{"compound": "tetragonal ordered Sr1.5Ca0.5Zn", "space_group": "P4/mmm", "system": "(110) surface plane, 5.5 Å thick film", "method": "HSE12s", "remark": "doubtful", "N(E) within ~0.2 eV of EF [states/eV per atom]": 0.791}
{"compound": "hexagonal aluminum diboride (AlB2)", "space_group": "P6/mmm", "system": "fluorine on the boron site (F_{B}), substitution level 1/36", "method": "PBEsol", "remark": "doubtful", "substitutional energy [eV]": 1.29}
{"compound": "D019 trititanium aluminide", "system": "indium on the titanium site (In_{Ti}), substitution level 1/18", "method": "r2SCAN", "a-axis length [angstrom]": 5.787, "c-axis lattice parameter [angstrom]": 4.648, "mean dopant-site bond length (CN = 12) [angstrom]": 2.911, "volumetric strain based on volume per atom [%]": 1.203}
{"compound": "CsLiTeCl6", "space_group": "P312", "system": "(11-20) surface, 9.9 Å film", "method": "PBEsol", "VBM depth below vacuum [eV]": 6.29}
{"compound": "monoclinic W2MoS4Te2", "space_group": "Cm", "system": "2D sheet, 2 monolayers", "method": "rev-vdW-DF2", "computed direct band gap [eV]": 0.643}
{"compound": "rhombohedral La2Al2Se", "space_group": "R-3m", "method": "SevenNet-0 (machine-learned potential)", "remark": "without LO-TO splitting", "highest optical phonon frequency at Γ [cm^-1]": 360}
{"compound": "triclinic Ag4AlGa3Se8", "space_group": "P1", "method": "PBEsol", "volume [A^3/atom]": 24.3}
{"compound": "hexagonal FePd3", "space_group": "P6_3/mmc", "system": "ruthenium on the iron site (Ru_{Fe}), substitution level 1/6", "method": "r2SCAN+rVV10", "N(E) within ~0.4 eV of EF [states/eV per atom]": 0.666, "spin polarization around the Fermi energy [%]": -42.16, "net spin magnetic moment per cell [μB]": 25, "largest atomic spin magnetic moment [μB]": 3.600}